At the r2SCAN level, Cd6PdO8 in Fm-3m shows a shear modulus G of 50 GPa and an elastic modulus (E) of 132 GPa.
According to r²SCAN+rVV10, Bi₈Te₃ in R-3m has a shear modulus G of 20 GPa and an elastic modulus (E) of 50 GPa.